Simulation summary

| Formula | Space group | Theory | Result |
|---|---|---|---|
| Rh3Sr2Ge5 | Ibam, #72 | DFT-r2SCAN | volume 18.9 Å³ per atom |
| Pd3Mg5 | P-62m, #189 | DFT-r2SCAN | elastic constant (C11) 127 GPa; elastic constant (C12) 78.7 GPa; elastic constant (C13) 36.1 GPa; elastic constant (C33) 194 GPa; elastic constant (C44) 23.2 GPa |
| BiRu3La6 | P21/m, #11 | DFT-r2SCAN | electrons per atom (filled shells, La 5d) 2.1; band centre from the Fermi level (filled shells, La 5d) -1.88 eV; electrons per atom (filled shells, La 4f) 0.2; band centre from the Fermi level (filled shells, La 4f) -1.67 eV; electrons per atom (filled shells, Ru 4d) 7.4; band centre from the Fermi level (filled shells, Ru 4d) -1.92 eV |
| Li2PbUCl8 | P-1 | r2SCAN+U | sizes of spin moments (with spin-orbit coupling, U) 1.76 μB; net spin moment (with spin-orbit coupling) 1.89 μB per formula unit |
| Al3NiHf2 | R-3m, #166 | DFT-r2SCAN | nearest neighbours (Ni–Al) 2.55 Å; nearest neighbours (Hf–Al) 2.96 Å |
| Y3LaO6 | Ia-3, #206 | DFT-r2SCAN | mean Bader charge (La) 2.10 e; mean Bader charge (Y) 2.21 e; mean Bader charge (O) -1.45 e |
| PdTl2I2Br4 | C2/m, #12 | r2SCAN+rVV10 shifted to the HSE06 gap | calculated onset above band gap 0.54 eV; onset of direct absorption at 10 per μm 1.43 eV; direct absorption at 589 nm 66 per μm; efficiency of an ideal solar cell 0.5 μm thick by direct absorption 14.9 % |
| Zn3Pt2Ca4 | C2/m, #12 | DFT-r2SCAN | resistivity times mean free path along worst axis 30.5 ×10⁻¹⁶ Ω m² |
| NbIr5Al4 | P4/mmm | DFT-r2SCAN | nearest neighbours (Ir–Al) 2.56 Å; nearest neighbours (Nb–Ir) 2.83 Å |
| Hf2Pd9Ag | P4/mmm | DFT-r2SCAN | states at Fermi level with spin-orbit coupling 0.39 per eV per atom |
| GaZrY | P4/nmm, #129 | DFT-r2SCAN | electrons per atom (filled shells, Ga 4p) 2.6; band centre from the Fermi level (filled shells, Ga 4p) -1.54 eV |
| Ag4CaP2 | R-3m, #166 | DFT-r2SCAN | volume 18.8 Å³ per atom |